We ran PBE0-D3(BJ) on the gas-phase reaction Rh(C2H4)2Cp → Rh(C2H4)Cp + C2H4 (remark: not checked against measurements) and found that its enthalpy change for the reaction at 298 K is 171.8 kJ mol⁻¹ and its reaction entropy change, ΔSr, at 298 K and 1 bar is 159 J/(mol K).

We ran ωB97M(2)//PBE0-D3(BJ) on the gas-phase reaction Mg(hfac)2 + H2O → Mg(OH)(hfac) + Hhfac (hfac: hexafluoroacetylacetonato) (remark: not checked against measurements) and found that its ΔH(298 K) of reaction is 158.0 kJ mol⁻¹.

When the gas-phase reaction AlH2(NMe2) → AlH + HNMe2 is calculated with PBE0-D3(BJ) (remark: not checked against measurements), the ΔH(298 K) of reaction is 214.3 kJ mol⁻¹ and the ΔS(298 K, 1 bar) for the reaction is 146 J/(mol K).

We ran PBE0-D3(BJ) on the gas-phase reaction AlHMe2 + H2O → AlHMe(OH) + CH4 (remark: not checked against measurements) and found that its ΔH(298 K) of reaction is -137.4 kJ mol⁻¹ and its ΔS(298 K, 1 bar) for the reaction is -18 J/(mol K).